First-principles data

We ran r2SCAN with HSE06 band edges on Mn at the Mg position in tetragonal Sr₂MgMoO₆ (at the chemical potential limit most favorable to the defect) and found that its formation energy (EF = Eg/2) is -2.40 eV.

When the (001) surface plane of BaN₂ (C2/c, #15) (top layer N, then N) is calculated with r2SCAN, the E_vac − EF is 3.6 eV.

We ran r2SCAN+U on the (110) surface of BaCoF5 (P212121) (ending in half a plane of F over F, F, 2 F and BaCoF2, from the bulk band edges) and found that its ionization potential (IP) is 8.6 eV.

We ran r2SCAN with HSE06 band edges on the Mg vacancy in Mg₂ZnSe₂S (Cmc2₁, #36) and found that its (−/2−) charge transition level above the VBM is 1.94 eV and its (−/2−) charge transition level below the CBM is 1.60 eV.

We ran r2SCAN+rVV10 with HSE06 band edges on Si on As's site in BaGa2As2 (P21/c) (site 4e at 0.24 0.68 0.05, in the growth that favours it most) (remark: further charges may be stable) and found that its defect formation energy of the -1 charge state for EF at the valence band edge is 1.41 eV.

When the (101̄1) surface plane of Sr(BF₄)₃ (P6₃/m, #176) (top layer a half layer of F, then F (out of BF), F (out of BF), B (out of BF), F, B (out of BF), a half layer of F and 3 F) is calculated with r2SCAN (remark: The work function lies outside the usual range, so it may be wrong), the mean of the two principal surface stresses (tension positive) is 0.2 N/m.

We ran r2SCAN on the (101) surface plane of Pt₄Zn₃Al (I4/mmm, #139) (top layer a half layer of Zn, then Pt and Al) and found that its E_vac − EF is 4.7 eV.

When the neutral B vacancy in hR24-WB₃ (R3̄m, #166) (B-rich regime) is calculated with r2SCAN, the energy of formation is 2.3 eV.